* t-Hf0.5Zr0.5O2 (112) slab in vacuum (P42/nmc, 8 cation layers), bare slab biaxially strained by -3%, Hf and Zr on alternating cation planes, indices based on a 3.6 × 3.6 × 5.2 Å unit cell: r²SCAN+rVV10 (remark: not checked against measurements; the film left that phase as it relaxed, and what it became depends on the search) surface excess stress per side of the slab, parallel to the 4.91 Å cell axis (negative if compressive) 1.42 N/m, excess stress per surface transverse to the 4.91 Å cell edge (positive values tensile) 12.58 N/m, excess shear stress abs(σ_12) per slab surface (axis 1 along the 4.91 Å lattice vector) 0.01 N/m